Crystal  Space group  System  Theory  Remark  Result
surface-hydroxylated m-HfO2(-111) (2.3 OH_t and 2.3 OH_br per nm²)  -  C atom (bonded to 3 H and Hf, and to Hf of the surface) of intact adsorbed HfCp2Me2, coverage 0.76 per nm²  PBEsol ΔSCF on r²SCAN+rVV10 geometries  its lab check passed, but had no case like this  core-level C 1s binding energy (from the vacuum level of the adsorbate-free surface, calibrated to one measured line) 288.64 eV
a-Al2O3 terminated by OH at an areal density of 7.2 nm⁻²  -  band of the bend of OH bonded to Al (mixed with the Al-O stretch of OH bonded to Al; motion of the slab's own bonds; the higher in wavenumber of 2 such; one mode per cell) at the reacting site before the step O-H* + HfCl4 → O-HfCl3* + HCl, 1.1 nm² cell  rev-vdW-DF2  not checked against measurements; one small patch, and a learned potential made the glass; other bonds also changed, which the equation doesn't show  infrared intensity (per cell, field normal to the surface) 9.3 km/mol
molybdenum  Im-3m  substitutional-interstitial Si-O pair (Si on the Mo site), 108-site supercell, 2.76 Å apart, sharing no host neighbours, O beside 5 Mo  r2SCAN  -  shortest O-Mo distance 1.94 Å
wurtzite gallium(III) nitride  P63mc  Zn–F defect pair (ZnGa–FN), charge +1, atom: Zn with 3 N at 1.94 to 1.95 Å and 1 F at 2.43 Å, part of the defect  r²SCAN ΔSCF  such values missed their lab check, which had only other elements  core-level Zn 2p binding-energy shift (relative to Zn on Ga's site at charge -1) 1.58 eV; initial-state part of the Zn 2p shift (relative to Zn on Ga's site at charge -1) 1.57 eV; final-state (screening) part of the Zn 2p shift (relative to Zn on Ga's site at charge -1) 0.01 eV
Si(100)-(2×1) passivated with one I per dimer atom (two per dimer)  -  etch step (*Si)2(*SiI)SiI + Br(g) → (*Si)2SiIBr + *SiI• (Br• breaking the Si-Si dimer bond), 1.18 nm² cell  r²SCAN+rVV10  a ligand bridges two atoms, which the equation doesn't show; includes the strain of a crowded layer  length of the new Si-Br bond in the product 2.33 Å
amorphous Si2N2O surface with 1.7 NH2/nm², 3.4 OH/nm² and 3.4 NH/nm²  -  etch step (*NH)2(*O)Si(OH) + HF(g) + HF(g) → (*NH)2(*O)SiF + HF(g) + H2O(g) (HF replacing OH, with a second HF as the proton's relay), at the Si that starts bonded to O at 1.62, O at 1.66, N at 1.70 and N at 1.73 Å, whose 1.62 Å bond breaks, 1.18 nm² cell  r²SCAN+rVV10  this method missed its lab check on barriers; a higher saddle may lie on the way; its edge-sharing tetrahedra may be unusually reactive; one patch of a glass that a learned potential made; one site of one small amorphous model; the saddle covers only a later part of the step; the surface is metastable, as it has a lower form  activation barrier (from the adsorbed state) 1.57 eV; transition-state energy (relative to the separated reactants) -0.22 eV
Mo3Al  Pm-3n  Cr3Si-type structure, in tension along [100], other stresses relaxed  r2SCAN  -  volume change (at 1% tensile strain) 0.6 %; volume change (at 2.5% tensile strain) 1.4 %; volume change (at 5% tensile strain) 2.9 %; volume change (at 7.5% tensile strain) 4.5 %; volume change (at 10% tensile strain) 6.1 %; volume change (at 12.5% tensile strain) 7.7 %
orthorhombic (oIII, Pca2_1) ZrO2 with 1.56% of its oxygen sites left vacant without charge compensation  -  (001) film at 0% biaxial strain, Zr32O63 cell, uniform polarization reversal with the polar and spacer layers swapping roles  r²SCAN+rVV10  not checked against measurements  switching barrier 43.3 meV per formula unit; energy of the reversed state relative to the start, with the dopants left in place 7.8 meV per formula unit; spontaneous polarization (half the charge switched along c) 54.3 μC/cm²
clean β-Ga2O3(010)  -  ordered monolayer of the phosphonic acid C18H39O3P (R-PO(OH)2 → RPO3H* + H*, R = octadecyl, H* on a surface anion)  optB88-vdW on rev-vdW-DF2 geometries  not checked against measurements; the uncoated surface has a lower, rebuilt form; a small difference, which magnifies errors; at one density or more, protons moved, so the layer isn't quite the equation's product; at one density or more, includes a rearrangement of the surface  reaction energy per added molecule (on going from 1.46 to 2.91 per nm², negative if favourable) -5.5 eV; reaction energy per added molecule (on going from 2.91 to 4.37 per nm², negative if favourable) -4.5 eV
the reaction CH2CHNCH2* → CH2CHNCH* + H* on Al-terminated NiAl(100)  -  -  harmonic transition-state theory on r²SCAN+rVV10//rev-vdW-DF2  the same calculation in rev-vdW-DF2 missed its lab check on barriers  log10 of the forward rate constant in s⁻¹ (200 °C) 3.2; log10 of the forward rate constant in s⁻¹ (300 °C) 4.9; log10 of the forward rate constant in s⁻¹ (400 °C) 6.2; log10 of the backward rate constant in s⁻¹ (300 °C, per site at unit coverages) 7.0; log10 of the reaction probability per collision from the gas (300 °C) 0.0
ruthenium replacing one tantalum atom 3.7 Å below the nitrogen-terminated (10-11) face of ε-phase TaN  -  -  r²SCAN+rVV10 on rescaled rev-vdW-DF2 geometries  the same calculation in rev-vdW-DF2 missed its lab check on pure metals  substitution energy (Ru taken from solid Ru, Ta returned to solid Ta) 4.47 eV
amorphous oxide of Ga and Zn in the atomic ratio 1:5  -  Zn atom (bonded to 3 O; 3.47 Å from the defect) at interstitial H (charge -1; as H on metal; nearest metals Zn at 1.7 Å, Zn at 1.8 Å, Zn at 2.8 Å, Zn at 3.3 Å and Zn at 3.4 Å)  r2SCAN  not checked against measurements; a learned potential made the glass; usually not the lowest form at this charge; without the cell's charged background, about 0.2 eV higher per unit of positive charge; with the core hole its sign may differ  initial-state Zn 1s binding-energy shift (relative to its element's mean in the defect-free film) 0.15 eV; initial-state Zn 1s binding-energy shift (relative to the same atom without the defect) 0.02 eV
bare CoSi2(111), ending in a Si-Co-Si trilayer  -  C atom (bonded to 3 H and C; one of 3 alike) of intact adsorbed tBuNH2, coverage 0.91 per nm²  r²SCAN ΔSCF on r²SCAN+rVV10 geometries  not checked against measurements; the hole is probably overscreened in this small cell  core-level C 1s binding-energy shift (relative to C bonded to 3 H and C in gaseous tBuNH2, after adding the adsorbate-free surface's work function) -0.09 eV
atomic I adsorbed on Si-terminated tetragonal MoSi2(112) precovered with 5.6 I per nm²  -  1.24 nm² cell  r²SCAN+rVV10//rev-vdW-DF2  the same calculation in rev-vdW-DF2 missed its lab check on clean surfaces; the surface itself rearranges; the layer rearranges into a higher form than its reference, and a lower one may exist  adsorption energy (negative if bound) -1.76 eV; change in adsorption energy from the clean surface (positive if weaker) 1.03 eV
diamond (carbon)  -  substitutional Sr (SrC), charge +1, 3 unpaired electrons  r2SCAN  -  on-site force constant of Sr (softest direction) 24.7 eV/Å²; on-site force constant of Sr (intermediate direction) 34.3 eV/Å²; on-site force constant of Sr (stiffest direction) 34.3 eV/Å²
HF-induced Al–O bond scission in Al(OH)2(H2O)-OSi(OH)3 (a cluster representing aluminum silicate) in water  -  3 further explicit waters, etchant at 1 mol/L, a path on which the metal first binds the new group  DLPNO-CCSD(T)/CBS//B3LYP-D4 plus ωB97M-V/SMD solvation  this method missed its lab check; the metal has fewer neighbors than in many solids, so may react far more easily than its film; the metal may hold too few waters; ωB97M-V's barriers on metals are below measured ones; forms with a further bridge, which can be much lower, were left out  log10 of the Eyring rate per bond in s⁻¹ (25 °C, 1 mol/L of etchant) 4.2